formula & system & method & remark & O 1s BE shift (initial state only) vs. mean O BE of the defect-free film [eV] & initial-state oxygen 1s core-electron binding energy minus that of the same atom without the defect [eV] \\
\hline
amorphous InGaZnO4 & O atom (bonded to 1 Ga and 2 Zn; 2.50 Å from the defect) at an O vacancy holding two H (charge 0; as two H on metals; the missing O was bonded to 3 In and 1 Zn; nearest metals In at 1.8 Å, Zn at 2.0 Å, In at 2.2 Å, In at 2.6 Å and Ga at 3.5 Å) & r2SCAN & not checked against measurements; a learned potential made the glass; includes a lasting rearrangement of the glass; with the core hole its sign may differ & 0.23 & -0.15 \\